Simulation summary

| Crystal | Symmetry | Method | Result |
|---|---|---|---|
| SrFe2O4 | P21/c | r2SCAN+U | average Sr Bader charge 1.66 e; average Fe Bader charge 1.78 e; average O Bader charge -1.30 e |
| CaZnGa$_3$ | I4mm | r2SCAN meta-GGA | average Ca Bader charge 1.39 e; average Zn Bader charge -0.38 e; average Ga Bader charge -0.34 e |
| GdYbSe$_3$ | Cmcm | r2SCAN+rVV10 | average Gd Bader charge 1.86 e; average Yb Bader charge 1.74 e; average Se Bader charge -1.20 e |
| BaSr$_2$Ag | Pnma | r2SCAN meta-GGA | average Ba Bader charge 0.76 e; average Sr Bader charge 0.73 e; average Ag Bader charge -2.22 e |
| C12H14O7 | P21 | r2SCAN+rVV10 | average C Bader charge 0.60 e; average H Bader charge 0.07 e; average O Bader charge -1.16 e |
| Ba2Fe2O5 | P4/mmm | r2SCAN+U | average Ba Bader charge 1.55 e; average Fe Bader charge 1.78 e; average O Bader charge -1.33 e |
| NdMgGa | P-62m | r2SCAN meta-GGA | average Nd Bader charge 1.26 e; average Mg Bader charge 1.31 e; average Ga Bader charge -2.57 e |
| Sc$_4$NiC$_2$Bi | P-6m2 | r2SCAN meta-GGA | average Sc Bader charge 1.64 e; average Ni Bader charge -1.20 e; average C Bader charge -2.23 e; average Bi Bader charge -0.90 e |